{"compound": "(0001)-oriented hexagonal SnMn₃ surface", "space_group": "P6₃/mmc, #194", "system": "8.5 Å thick film", "method": "DFT-LDA", "mean density of states in a window of roughly ±0.2 eV centred on EF [states/eV per atom]": 1.589, "spin polarisation of the electronic states near the Fermi level [%]": 22.85, "largest local spin magnetic moment μ_spin [μ_B]": 2.332}
{"compound": "(110)-oriented cubic Zn₂IrTi surface", "space_group": "F-43m, #216", "system": "12.9 Å thick film", "method": "HSE06 hybrid DFT", "remark": "doubtful: the cells may differ in a second way, such as a distortion that only some of them made, so their differences needn't come from the stated change", "mean density of states in a window of roughly ±0.2 eV centred on EF [states/eV per atom]": 0.411}